Simulation summary

Compound & Symmetry & System & Theory & Remark & Electron effective mass m* [m0] & experiment \\
\hline
monoclinic SiO2 & C2/c & (010) biaxial strain, ε = +1.6% & DFT (PBE) & - & 0.55 & SiO2 (amorphous): electron mass = 0.5 m_e (film, tunnelling effective mass, thermally grown thin oxide, Fowler-Nordheim tunnelling) \\
tetragonal TiSiC2 & P-4m2 & - & DFT-LDA & - & 0.49 & - \\
trigonal MgCdHgSe3 & P3m1 & (11-20) biaxial strain, ε = +1.6% & PBEsol+D3(BJ) & doubtful: the gap is so narrow that the bands may be inverted & 0.05 & - \\
monoclinic Ge3SSeTe & Cm & +2.25% [010]/[001] shear strain & DFT (PBE) & doubtful & 0.20 & - \\
cubic BaZrO3 & Pm-3m & at 3 GPa & DFT (PBEsol) & - & 0.45 & - \\
tetragonal Pb3HfTi2O9 & P4/mmm & - & DFT (PBE) & - & 0.75 & - \\
rhombohedral Cs3RbLi2In2I12 & R3m & - & DFT (PBEsol) & - & 0.38 & - \\
rhombohedral MgAl2O4 & R3m & - & DFT (PBE) & - & 0.37 & - \\
rhombohedral Mg2TiSiO6 & R3 & [1-100] axis strained uniaxially by -2% & DFT (PBE) & - & 2.20 & - \\
tetragonal Mg2ZrTiO6 & I4mm & - & DFT-LDA & - & 0.51 & - \\
MgCdZnO3 & P3m1 & +1.5% uniaxial strain along [1-100] & WC & - & 0.19 & - \\
orthorhombic PbCaO2 & Pmma & - & DFT (PBE) & - & 0.26 & - \\
Y2Al3BN6 & Cm & - & DFT-LDA & doubtful & 1.08 & - \\
hexagonal ordered Li3P0.5As0.5 & P-6m2 & (10-10) biaxial strain, ε = +3% & optB86b-vdW & - & 0.30 & - \\
MgZnO2 & R-3m & - & DFT (PBEsol) & - & 0.26 & - \\
tetragonal Sc3InAlN5 & I4mm & (110) biaxial strain, ε = +3% & DFT (PBEsol) & doubtful: the gap is so narrow that the bands may be inverted & 0.24 & - \\
orthorhombic AgTlTe & Pnma & (001) biaxial strain, ε = +1.6% & DFT (PBE) & - & 0.18 & - \\
spinel Y2CdS4 & Fd-3m & -0.5% biaxial strain in the (001) plane & r2SCAN meta-GGA & - & 0.26 & - \\
rhombohedral ordered Hf0.5Ti0.5O2 & R-3m & - & vdW-DF & - & 1.06 & - \\
Ga6NP5 & C222 & +1.2% biaxial strain in the (001) plane & PW91 & - & 0.09 & - \\
AlBN2 & P3m1 & at 10 GPa & DFT-LDA & doubtful & 0.66 & - \\
monoclinic C2Si3O10 & C2 & - & r2SCAN meta-GGA & - & 0.65 & - \\
orthorhombic Zr3GeO8 & Pmmm & [010] axis strained uniaxially by +2% & LAK & - & 0.38 & - \\
rhombohedral LiHNb2O6 & R3 & external pressure of 3 GPa & DFT (PBE) & doubtful & 1.59 & - \\
Mg2Zn3O5 & Imm2 & -1% biaxial strain in the (001) plane & DFT-LDA & - & 0.25 & - \\
monoclinic ordered Ge0.75Si0.25O2 & P2/m & - & LAK & - & 0.33 & - \\
Ca2SnO4 & Pbam & on the lattice of Ca2PbO4 & SCAN & - & 0.37 & - \\
2H-WSe2 & P63/mmc & +1.5% shear strain between [1-100] and [0001] & DFT-LDA & doubtful & 0.44 & - \\
tetragonal GeHfO2S & P4/mmm & - & DFT (PBE) & - & 0.16 & - \\
antifluorite Mg2C & - & [001] axis strained uniaxially by -3.6% & r²SCAN+D4 & - & 0.27 & - \\
Ba3TiO5 & I4/mcm & - & DFT (PBE) & doubtful & 1.45 & - \\
tetragonal Sr2ZrPbO6 & P4/mmm & - & DFT-LDA & - & 0.32 & - \\